DFT results

| Compound | Symmetry | System | Functional | Remark | Energy of substitution [eV] |
|---|---|---|---|---|---|
| ZrHfS₂Te₂ | - | Nb_Hf in a sheet, substitution level 1/6 | HSE06 | doubtful: it includes the strain energy of another functional's geometry | 2.1 |
| RhSbS₃ | - | Sn_Rh in a sheet, substitution level 1/8 | r2SCAN+rVV10 | - | 0.6 |
| Ir₅Mg₂B₂Ge | P4/mbm | Ga_B, substitution level 1/8 | HSE06 | doubtful: it includes the strain energy of another functional's geometry | 2.3 |
| spinel Ga₂ZnO₄ | Fd-3m | Rh_Zn, substitution level 1/4 | HSE06 | doubtful: it includes the strain energy of another functional's geometry | 3.5 |
| kesterite-type SnZnCu₂S₄ | - | Si_Zn, substitution level 1/4 | HSE06 | doubtful: it includes the strain energy of another functional's geometry | 3.2 |
| ζ′-SnAu₅ | - | Pd_Sn, substitution level 1/4 | SOGGA11 | doubtful: it includes the strain energy of another functional's geometry | 0.4 |
| AgBa₂O₆I | R-3 | Te_I, substitution level 1/4 | PBEsol+D3(BJ) | doubtful: it includes the strain energy of another functional's geometry | -1.5 |
| Sn₄Ni₂Ca₃ | C2/m | Sb_Sn (9-fold site), substitution level 1/16 | PBEsol | - | -0.3 |
| Ga₄InP₄As | Cm | Si_Ga (site 3 of 4), substitution level 1/12 | PET-OMat-S (machine-learned potential) | - | 0.8 |
| arsenopyrite-type IrN₂ | - | Ag_Ir, substitution level 1/16 | r2SCAN+D3(BJ)-ATM | - | 3.3 |
| VPt3S8 | P-3m1 | Fe substituting for Pt (site 1 of 2), 1 in 9 | MACE-MPA-0 (machine-learned potential) | doubtful: it includes the strain energy of another functional's geometry | 0.3 |
| Co₅Si₃ | P6₃/mcm | Cu_Co (8-fold site), substitution level 1/20 | PET-OMat-S (machine-learned potential) | - | 0.9 |
| AlCoRuTa | F-43m | Zn_Al, substitution level 1/8 | vdW-DF2 | doubtful: it includes the strain energy of another functional's geometry | 1.1 |
| Na₂GeS₃ | P2₁/c | Te_S (5-fold site), substitution level 1/12 | MACE-MPA-0+D3(BJ) (machine-learned potential) | - | 1.1 |
| ZrHf₃O | R-3m | Sn_Zr, substitution level 1/7 | BEEF-vdW | doubtful: it includes the strain energy of another functional's geometry | 0.2 |
| In3Ga3S2Te4 | Cm | Zn substituting for Ga (site 2 of 3), 1 in 9 | OFR2 | doubtful: it includes the strain energy of another functional's geometry | 0.7 |